According to SevenNet-0 (machine-learned potential), orthorhombic TaNb₃V₄Al₄ (Pmm2, No. 25) (remark: doubtful: it relaxed to a cell whose proportions differ from the given one's by over 8%) has a G_VRH of 51.08 GPa, a polycrystalline Young's modulus (Hill) of 136.8 GPa, a highest Γ-point phonon frequency of the simulation cell of 394.2 1/cm, an E_mix (ref. TaVAl and NbVAl, both Imma) of 0.569 meV atom⁻¹, a Voigt-Reuss-Hill Poisson ratio ν_VRH of 0.339 and a longitudinal sound velocity vl (polycrystalline) of 5.575 km s⁻¹.
According to PET-MAD-S 1.6 (machine-learned potential), monoclinic La₆As₂PSb₃ (C2/m, No. 12) has a G_VRH of 36.81 GPa, a polycrystalline Young's modulus (Hill) of 89.88 GPa, a highest Γ-point phonon frequency of the simulation cell of 195.7 1/cm, an E_mix (ref. La₂AsSb and La₂PSb, both R3̄m) of 0.414 meV atom⁻¹, a Voigt-Reuss-Hill Poisson ratio ν_VRH of 0.221 and a longitudinal sound velocity vl (polycrystalline) of 4.132 km s⁻¹.
At the PET-OMat-S (machine-learned potential) level, Mg2Cd2SSe2Te (Amm2) shows a G_VRH of 14.77 GPa, a polycrystalline Young's modulus (Hill) of 39.74 GPa, a Voigt-Reuss-Hill Poisson ratio ν_VRH of 0.345, a longitudinal sound velocity vl (polycrystalline) of 3.843 km s⁻¹, a polycrystalline transverse sound velocity of 1.870 km s⁻¹ and a Debye temperature from elastic wave velocities of 203.5 K.
At the PET-MAD-S 1.6 (machine-learned potential) level, tetragonal Ra₂SrHf₂O₇ (I4/mmm, No. 139) shows a G_VRH of 65.64 GPa, a polycrystalline Young's modulus (Hill) of 166.6 GPa, a second-order elastic constant C11 of 264.2 GPa, a second-order elastic constant C12 of 63.74 GPa, a second-order elastic constant C13 of 61.09 GPa and a second-order elastic constant C33 of 193.2 GPa.
According to PBEsol, orthorhombic Sr₂OBr₂ (Ibam, No. 72) has a G_VRH of 11.76 GPa, a polycrystalline Young's modulus (Hill) of 31.73 GPa, a highest Γ-point phonon frequency of the simulation cell of 469.9 1/cm, a Voigt-Reuss-Hill Poisson ratio ν_VRH of 0.349, a longitudinal sound velocity vl (polycrystalline) of 3.399 km s⁻¹ and a polycrystalline transverse sound velocity of 1.637 km s⁻¹.
According to PET-MAD-S 1.6 (machine-learned potential), In5NP4 (Imm2) has a G_VRH of 34.42 GPa, a polycrystalline Young's modulus (Hill) of 89.32 GPa, a Voigt-Reuss-Hill Poisson ratio ν_VRH of 0.297, a Vickers hardness HV from an empirical formula of 5.197 GPa, a longitudinal sound velocity vl (polycrystalline) of 4.852 km s⁻¹ and a polycrystalline transverse sound velocity of 2.605 km s⁻¹.
At the MACE-MPA-0 (machine-learned potential) level, CdZn2WAs4 (I-42m) shows a G_VRH of 15.45 GPa, a polycrystalline Young's modulus (Hill) of 42.75 GPa, a second-order elastic constant C11 of 74.40 GPa, a second-order elastic constant C12 of 54.32 GPa, a second-order elastic constant C13 of 53.84 GPa and a second-order elastic constant C33 of 77.12 GPa.
According to PBEsol, Sr2CdPbTe4 (P2/m) has a G_VRH of 19.47 GPa, a polycrystalline Young's modulus (Hill) of 50.49 GPa, a Voigt-Reuss-Hill Poisson ratio ν_VRH of 0.296, a longitudinal sound velocity vl (polycrystalline) of 3.279 km s⁻¹ and a polycrystalline transverse sound velocity of 1.764 km s⁻¹.
At the MACE-MPA-0 (machine-learned potential) level, orthorhombic Na₂H₄O₂BrI (Pmm2, No. 25) shows a G_VRH of 9.23 GPa, a polycrystalline Young's modulus (Hill) of 23.89 GPa, a highest Γ-point phonon frequency of the simulation cell of 3417 1/cm, a Voigt-Reuss-Hill Poisson ratio ν_VRH of 0.295, a longitudinal sound velocity vl (polycrystalline) of 3.481 km s⁻¹ and a polycrystalline transverse sound velocity of 1.878 km s⁻¹.
According to Stillinger-Weber (force field), Hg2Zn2STe3 (Pm) has a G_VRH of 17.26 GPa, a polycrystalline Young's modulus (Hill) of 46.99 GPa, a Voigt-Reuss-Hill Poisson ratio ν_VRH of 0.361, a longitudinal sound velocity vl (polycrystalline) of 3.381 km s⁻¹, a polycrystalline transverse sound velocity of 1.576 km s⁻¹ and a Debye temperature from elastic wave velocities of 173.4 K.
At the PET-OMAD-S (machine-learned potential) level, cubic Ni₃PdSi₈ (Pm3̄m, No. 221) shows a G_VRH of 32.78 GPa, a polycrystalline Young's modulus (Hill) of 91.34 GPa, a highest Γ-point phonon frequency of the simulation cell of 392.2 1/cm, an E_mix (ref. NiSi₂ and PdSi₂, both Fm3̄m) of 14.22 meV atom⁻¹, a Voigt-Reuss-Hill Poisson ratio ν_VRH of 0.393 and a longitudinal sound velocity vl (polycrystalline) of 6.050 km s⁻¹.
At the PET-MAD-S 1.6 (machine-learned potential) level, tetragonal BaSrMoWO₈ (I4̄m2, No. 119) shows a G_VRH of 21.93 GPa, a polycrystalline Young's modulus (Hill) of 58.85 GPa, a second-order elastic constant C11 of 115.1 GPa, a second-order elastic constant C12 of 25.63 GPa, a second-order elastic constant C13 of 34.89 GPa and a second-order elastic constant C33 of 142.0 GPa.